First-principles data

surface reaction H2O(ads) → OH(ads) + H(ads) on Ru(0001) precovered with 1.9 ethylcyclopentadienyl groups per nm², 1.59 nm² cell by harmonic transition-state theory on rev-vdW-DF2 (remark: this method missed its lab check on clean surfaces' barriers; any barrier to entering the layer is left out) -> log10 of the reactive sticking coefficient at 300 °C, neglecting site blocking by the layer -2.7
BPSG with an atomic ratio B:P:Si = 3:2:14 (modeled as Si28B6P4O75), reaction Si-O + NH3 → Si-NH2 + H-O of one molecule with one Si-O bond, at one 1.61 Å bond picked as typical, with the attacked Si bonded to 4 O, and the leaving O to 2 Si at an angle of 150° to the bond, with the molecule beside it, before it reacts by r2SCAN+rVV10 (remark: the glass is a bond-switching model; other bonds change too) -> Bader effective charge of the Si being attacked 3.27 e, Bader effective charge of the departing O atom -1.63 e, Bader charge q of the N from the incoming molecule -1.37 e, partial charge (Bader) on the transferred H 0.48 e
otherwise H-terminated Si(001)-(2×1), reaction SiCl4(g) → SiCl3* + Cl* (dissociative adsorption) at the two atoms of one dimer (bare Si and bare Si), 2.36 nm² cell by HSE06-D3(BJ)//r2SCAN+rVV10 with a ωB97M-V cluster correction (remark: not checked against measurements) -> ΔE_ads before reaction (negative if bound) -0.51 eV, energy of reaction, from isolated reactants to product -2.76 eV
amorphous InGaZnO4 of low density (4.75 g/cm³), O atom (bonded to 1 In, 1 Ga and 1 Zn; 3.48 Å from the defect) at interstitial H (charge -1; as a hydroxyl; nearest metals Zn at 2.5 Å, Zn at 2.5 Å, Zn at 3.2 Å, Ga at 3.6 Å and In at 3.6 Å) by LAK on r2SCAN geometries (remark: such values missed their lab check; a learned potential made the glass; metals trap two of the electrons, and in HSE06 such forms are almost never as stable as charge +1) -> ¹⁷O quadrupolar coupling constant C_Q 4.19 MHz
OsAl in Pm-3m, randomly placed Al atoms on Os sites, 6.1 per 100 lattice sites, or 12% of the Os sites, atoms at rest, averaged over directions by LDA + Kubo-Greenwood on PBEsol geometries (remark: not checked against measurements; spin-orbit coupling, which is left out, would probably raise it) -> residual resistivity ρ0 60.7 uOhm cm, specific residual resistivity of the defects ρ0/c 9.9 μΩ cm per % of sites
tetragonal TiAl3 in I4/mmm, (110) surface plane, outer planes as cut: Al2/AlTi/Al2/AlTi at depths of 0.0/1.4/2.7/4.1 Å, axes: 3.8 × 3.8 × 8.6 Å by rev-vdW-DF2 (remark: not checked against measurements) -> surface formation energy (at mid-range chemical potentials) 1.44 J/m², surface formation energy (Al-poor limit) 1.54 J/m², surface formation energy (Al-rich limit) 1.34 J/m²
SiGe (space group F-43m) doped with Sb to 1.5×10²¹ cm⁻³ (6.25% substitution of Ge), ordered alloy, periodic array of neutral dopants, at the undoped r2SCAN lattice, no spin-orbit coupling by r2SCAN meta-GGA (remark: not checked against measurements) -> EF − EC (rigid-band approximation, undoped host at the same electron concentration) 0.359 eV, rigid-band density of states at the Fermi level of the undoped host at the same electron concentration 6.9e+21 per eV per cm³
bimolecular gas-phase exchange MoCl5 + Zn(C2H5)2 → Mo(C2H5)Cl4 + Zn(C2H5)Cl by PBE0-D3(BJ)//ωB97X-D3(BJ) (remark: not checked against measurements) -> activation enthalpy at 298 K relative to the separated reactants on the doublet surface -24.3 kJ mol⁻¹
gas-phase reaction SnCl3(OEt) → SnCl2(OEt) + Cl by ωB97M(2)//PBE0-D3(BJ) -> enthalpy of bond dissociation at 298 K 355.6 kJ mol⁻¹
β-Si3N4(0001) with 6.0 NH2 and 6.0 NH per nm², band of the antisymmetric C-H stretch of CH3 bonded to N (the lower in wavenumber of 2 such; 2 modes per cell) at the reacting site after the step N-H* + Hf(NEtMe)4 → N-Hf(NEtMe)3* + HNEtMe, 1.5 nm² cell by DFT (PBEsol) (remark: not checked against measurements; the product may have lower forms) -> integrated IR absorption intensity per cell, polarised along the surface normal 25 km/mol
aqueous species Sc(OH)F(H2O)–OSc(OH)2(H2O), before any attack on the bond shown by the dash, its lowest tautomer has a proton moved by ωB97M-V/SMD//B3LYP-D4 -> bond order (Wiberg) of the Sc–O linkage to the departing fragment 0.48, net atomic charge of the scandium centre from intrinsic atomic orbitals 1.51 e, partial charge on the leaving oxygen from intrinsic atomic orbital analysis -0.85 e, highest occupied MO energy -10.914 eV, LUMO energy (may be a diffuse state) 0.464 eV
GaAs, substitutional B on the Ga site neighboring a vacant Ga site (BGa–VGa), charge -3, Cs symmetry, local vibrational mode: the highest of 3 by r2SCAN meta-GGA -> harmonic wavenumber ν̃ 526 1/cm, harmonic frequency calculated in the 64-atom host supercell with one k-point 540 1/cm, mode wavenumber in the harmonic approximation (defect B as B-10 rather than B-11) 550 1/cm
AlMe3 adsorbed on a free monolayer of MoS2, coverage 0.72 per nm², intact by r2SCAN+rVV10 (remark: not checked against measurements) -> adsorption energy referenced to half a gas-phase Al2Me6 dimer 0.02 eV
gas-phase DI process e⁻ + Sn(OAc)2 → 2e⁻ + Sn(OAc)⁺ + OAc by r2SCAN-D4//ωB97X-D3(BJ) (remark: not checked against measurements) -> thermodynamic threshold (T = 0 K) 10.57 eV
reaction MoCl5(NCO)(g) + e⁻ → MoCl5(g) + NCO⁺(g) + 2e⁻ by r2SCAN-D4//ωB97X-D3(BJ) (remark: not checked against measurements) -> thermodynamic threshold (T = 0 K) 13.69 eV
paratellurite (TeO2), substitutional W on the Te site (WTe) by HSE06 hybrid DFT (remark: a further charge may be stable) -> highest thermodynamically stable charge state 2 e, lowest stable charge state q 0.00 e
bcc Mo Σ5 (310)[001] symmetrical tilt grain boundary with Ta impurity, one solute atom per 0.78 nm² by DFT (PBEsol) (remark: only its sign in r2SCAN was checked against measurements) -> Δ(2γ_int) per solute atom in the Rice-Wang model, solute in the as-cleaved position (negative = embrittling) 0.08 eV
fluorinated α-Al2O3(0001), with 10.2 F per nm², reaction Al(HCOO)2* + F* → Al vacancy + AlF(HCOO)2(g) at a top Al atom (originally bonded to 3 F and 3 O), in a rebuilt form of the surface, 1.37 nm² cell by rev-vdW-DF2//r2SCAN+rVV10 (remark: not checked against measurements; the starting site has a lower form; the surface has many rebuilt forms, and lower ones may exist) -> desorption energy of the volatile etch product 5.23 eV
Ge(100)-(2×1) with one SH and one H on each dimer (SH all on the same side of the row) and adsorbed HfCl4, coverage 0.78 per nm², intact by r2SCAN+rVV10 -> shortest adsorbate–surface Hf–S distance 2.82 Å, largest change in Hf-Cl bond length on adsorption 0.102 Å
amorphous ternary oxide containing indium and zinc in a mole ratio of 1 to 1, In atom (bonded to 5 O; 2.51 Å from the defect) at interstitial H (charge +1; as a hydroxyl; nearest metals Zn at 2.4 Å, In at 2.5 Å, Zn at 2.6 Å, In at 2.7 Å and Zn at 2.7 Å) by r2SCAN meta-GGA (remark: not checked against measurements; a learned potential made the glass; includes a lasting rearrangement of the glass; without the cell's charged background, about 0.2 eV higher per unit of positive charge; with the core hole its sign may differ) -> initial-state contribution to the In 1s binding energy shift from the average over In atoms in the defect-free film 0.50 eV, In 1s binding energy shift in the initial-state approximation, relative to the same atom without the defect 0.19 eV
O-atom loss on electron ionization of gaseous MoO2ClI (products: MoOClI⁺ + O + 2 e⁻) by ωB97M-V//ωB97X-D3(BJ) (remark: not checked against measurements) -> thermodynamic threshold (T = 0 K) 14.78 eV
gaseous RuBr4 by PBE0-D3(BJ) -> energy of the quintet relative to the singlet 8.8 kJ/mol, E(S = 1) − E(S = 0) 20.9 kJ mol⁻¹
amorphous SiO2 surface with OH at an areal density of 4.1 nm⁻², C atom (in a molecule with no bond to the surface; bonded to 2 H, C and Si) of intact adsorbed Si(nPr)Cl3, coverage 0.69 per nm² by PBEsol ΔSCF on r2SCAN+rVV10 geometries (remark: its lab check passed, but had no case like this; one small patch, and a learned potential made the glass; the surface is metastable, as it has a lower form) -> C 1s binding energy (referenced to the vacuum level of the adsorbate-free surface, calibrated to one measured line) 289.87 eV
neutral F atom interacting with a neutral Co atom in vacuum, lowest electronic state found, relative to the separate atoms by scalar-relativistic Hartree-Fock (remark: not checked against measurements) -> interaction potential at an internuclear distance of 0.9 Å 54.26 eV, interaction potential at an internuclear distance of 1 Å 33.00 eV, interaction potential at an internuclear distance of 1.1 Å 19.44 eV, interaction potential at an internuclear distance of 1.2 Å 10.67 eV, interaction potential at an internuclear distance of 1.3 Å 4.915 eV, interaction potential at an internuclear distance of 1.4 Å 1.205 eV